Simulation summary

CuZn2Cl6 (No. 15) was studied in r²SCAN+U+rVV10, where its principal EFG component V_zz at the Cu site equals -16.2 ×10²¹ V/m², its η of the EFG at Cu equals 0.07, its abs(C_Q) for Cu equals 86.4 MHz, its highest nuclear quadrupole resonance frequency of copper equals 43.2 MHz, its principal EFG component V_zz at the Zn site equals 1.86 ×10²¹ V/m² and its η of the EFG at Zn equals 0.40.